{"compound": "cubic Ir-Pd compound IrPd3", "space_group": "No. 221", "method": "HSE06", "calculated band gap [eV]": 0.00}
{"compound": "MgNi2Te3", "space_group": "P6322", "system": "-0.8% biaxial strain in the (0001) plane", "method": "HSE06", "calculated band gap [eV]": 0.00}